1. cubic diamond (carbon), substitutional Se atom (Se_C), 1 × 10²⁰ cm⁻³ defects in the +1 charge state, 1 unpaired electron each, excluding scattering by free carriers: HSE06 (partly with r²SCAN force constants) + T-matrix and Boltzmann transport (remark: the same calculation in r2SCAN missed its lab check on dopants that give free carriers; leaves out scattering by the defect's spin or reorientation; from a small supercell, whose images affect the defect strongly) mean phonon-defect scattering rate (4 THz) 9.2 ns⁻¹, mean phonon-defect scattering rate (6 THz) 440 ns⁻¹, mean phonon-defect scattering rate (8 THz) 440 ns⁻¹, mean phonon-defect scattering rate (12 THz) 250 ns⁻¹, mean phonon-defect scattering rate (16 THz) 170 ns⁻¹, mean phonon-defect scattering rate (24 THz) 130 ns⁻¹
2. bare α-quartz SiO2(0001), closed by siloxane bridges, reaction AlMe3 → AlMe2* + Me* (dissociative adsorption), 1.44 nm² cell: r²SCAN+rVV10 (remark: another bond may react more easily; may be largely strain) zero-point correction to the reaction energy (from the separated reactants to the product) 0.14 eV
3. silicon, Zn–Bi defect pair (Zn_Si–Bi_Si), charge 0, spin 1/2, about Cs symmetry, nucleus: Si with 4 Si at 2.35 to 2.36 Å, 6.05 Å from the atom with the most spin, mean of 2 alike: PBEsol on HSE06 geometries (remark: probably depends on the cell's size) net spin on the atom (in its Voronoi cell) 0.022 electrons
4. A-lanthanum oxide, Ir at the La position (Ir_La): DFT-r2SCAN distance from the Ir atom to its nearest neighbour, O (charge -2) 2.06 Å, displacement of the Ir atom from the lattice site (charge -2) 1.26 Å, distance from the Ir atom to its nearest neighbour, O (charge -4) 2.05 Å, displacement of the Ir atom from the lattice site (charge -4) 1.33 Å
5. a bilayer of H-MoSTe (S-Mo-Te from the bottom) on H-MoSTe (Te-Mo-S from the bottom) sliding from AbA BcB to AbA CaC stacking, sites lettered from the bottom, anions in capitals: DFT (LDA) (remark: not checked against measurements; rough, as the gap is nearly or fully closed; the LDA lacks long-range dispersion) interlayer binding energy 14.53 meV/Å²
6. Cu(iPr-amd) adsorbed on Al-terminated θ-CuAl2(001) precovered with 0.5 iPr-amd per nm², 1.83 nm² cell, iPr-amd: N,N'-diisopropylacetamidinate: rev-vdW-DF2 shortest bond from adsorbate Cu to surface Cu 2.32 Å, shortest bond from adsorbate Cu to surface Al 2.52 Å, shortest bond from adsorbate N to surface Al 1.98 Å, longest C-C bond length within the adsorbate 1.53 Å, Cu-N bond length within the adsorbate 1.91 Å, longest C-N bond length within the adsorbate 1.48 Å
7. Co at the Ir/SiO2 coincidence phase boundary, (111) plane of Ir against the O-terminated (0001) plane of α-quartz SiO2, A = 0.83 nm² per solute, coincidence lattice of 13:4 surface meshes, azimuthal rotation 13.9°, SiO2 strained by -0.4% and -0.4%: RPBE (remark: not checked against measurements; an idealized interface, with no sites tried inside the SiO2; the partner has distorted) segregation energy from a substitutional site in bulk Ir (negative if bound) (most stable site) -0.23 eV
8. the reaction Si2H6* → SiH3SiH2* + H* on Si-terminated CoSi2(111) precovered with 3.4 (EtCp) per nm², 1.49 nm² cell: rev-vdW-DF2 (remark: this method missed its lab check on clean surfaces' barriers; the layer has a lower arrangement that the search missed; the barrier may be too high, as the path starts above the reactants' lowest state; a lower path may have been missed) activation barrier from the adsorbed reactant 2.21 eV, energy of the transition state relative to the gas-phase reactant 1.85 eV
9. baddeleyite-type hafnium oxide, N–Ti defect pair (N_i–Ti_Hf), charge +2, spin 1/2, about C1 symmetry, nucleus: Hf with 7 O at 2.03 to 2.29 Å and 1 N at 2.93 Å, 2.93 Å from the atom with the most spin: DD-PBE0 on HSE06 geometries net spin on the atom (in its Voronoi cell) 0.006 electrons
10. amorphous In-Ga-Zn oxide (In:Ga:Zn = 2:1:3), O atom (neighbours Zn at 1.98 Å (which has 4 O), Zn at 1.98 Å (4 O), Zn at 2.09 Å (4 O), In at 2.10 Å (5 O); 2.54 Å from the defect) at an O vacancy (charge +2; the missing O was bonded to 1 In, 1 Ga and 2 Zn; nearest metals Zn at 2.1 Å, Zn at 2.3 Å, In at 2.4 Å, Ga at 2.4 Å and Zn at 3.3 Å): DFT-r2SCAN (remark: such values missed their lab check; a learned potential made the glass) quadrupole coupling C_Q of ¹⁷O 4.05 MHz, field-gradient asymmetry η 0.54
11. bare Cu(100), ordered monolayer of the carboxylic acid C12H25NO2 (R-COOH → RCOO* + ½ H2, R = 11-aminoundecyl), 4.51 molecules per nm², 2 per cell: rev-vdW-DF2 (remark: this kind of calculation missed its lab check; such tilts were far too large) mean tilt of the tails from the surface normal 34.5 degrees
12. bare Ir(111), band of the skeletal bend at Si bonded to three F and Ir (mixed with the Ir-Si stretch of Si bonded to three F and Ir; the higher in wavenumber of 2 such; one mode per cell) at the reacting site before the step F* + SiF3* → SiF4 (earlier: SiF4 dissociates at its bond to F), 1.0 nm² cell: DFT-PBEsol (remark: such values missed their lab check in r2SCAN+rVV10) harmonic wavenumber 439 cm-1
13. clean (10-10) facet of AlN, ordered monolayer of the alcohol C10H5F17O (R-OH → RO* + H*, R = 1H,1H,2H,2H-perfluorodecyl, H* on a surface anion), 2.16 × 10¹⁴ molecules/cm², 1 per cell: rev-vdW-DF2 (remark: not checked against measurements) reaction energy per molecule (from the uncoated surface and the gas, negative if favourable) -3.94 eV, reaction energy per area (from the uncoated surface and the gas, negative if favourable) -8.5 eV/nm²
14. vaporization of solid VF5 according to 2 VF5(s) → V2F10(g), chain structure, space group Pnma, 8 formula units per primitive cell: rev-vdW-DF2 (remark: this method missed its lab check on differences between like compounds; probably too high, as the crystal has no thermal expansion or disorder) sublimation entropy at 298 K and 1 bar 197 J/(mol K)
15. m-zirconia, Se at the O position (Se_O), charge +2, on the O site with 3 Zr at 2.05 to 2.16 Å, atom: O with 1 Se at 1.92 Å and 3 Zr at 2.21 to 2.24 Å, 1.9 Å from the defect: HSE06 ΔSCF on r²SCAN geometries (remark: such values missed their lab check) core-level O 1s binding-energy shift (relative to the same site in the perfect crystal) 1.44 eV, core-level O 1s binding-energy shift (relative to the mean over O's sites in the perfect crystal) 1.19 eV
16. the gas-phase protolysis ZrCl4 + (CH3)2NNH2 → Zr(CH3N(CH3)NH)Cl3 + HCl: ωB97M-V//ωB97X-D3(BJ) (remark: this method missed its lab check on activation energies) activation enthalpy at 298 K (from separated reactants, singlet path) 5.4 kJ/mol
17. hydroxylated SnO2(rutile)(110), 4.7 nm⁻² terminal / 4.7 nm⁻² bridging OH, with 2.3 nm⁻² OH → Br, reaction OH(surface) + 1/2 Br2(g) → Br(surface) + 1/2 O2(g) + 1/2 H2(g), 1.29 nm² surface cell: RPBE//r²SCAN+rVV10 (remark: not checked against measurements; sensitive to the slab's thickness) mean reaction energy (from zero up to this coverage) 1.57 eV
18. alpha-alumina (R-3c), Zr–Y defect pair (Zr_Al–Y_Al), charge 0, spin 1/2, about C3 symmetry, nucleus: O with 3 Al at 1.83 to 1.98 Å and 1 Zr at 2.05 Å, 2.05 Å from the atom with the most spin, mean of 3 alike: r²SCAN on HSE06 geometries net spin on the atom (in its Voronoi cell) 0.030 electrons